a Si vacancy near the interface of pseudomorphic Si0.5Ge0.5 on Si(001) (0.7 Å into the Si0.5Ge0.5 from interface 1, at a site bonded to 2 Ge + 2 Si) was studied in HSE06 (remark: one site in one model; this method missed its lab check), where its position of the vertical 0 → -1 level above the top of the valence band of Si$_{0.5}$Ge$_{0.5}$ equals 0.43 eV, its Franck-Condon shift in the final state of the 0 → -1 charge transition equals 0.16 eV, its position of the vertical -1 → 0 level above the top of the valence band of Si$_{0.5}$Ge$_{0.5}$ equals 0.13 eV, its Franck-Condon shift in the final state of the -1 → 0 charge transition equals 0.15 eV and its configuration coordinate displacement ΔQ for the 0/-1 transition equals 2.9 amu^½ Å.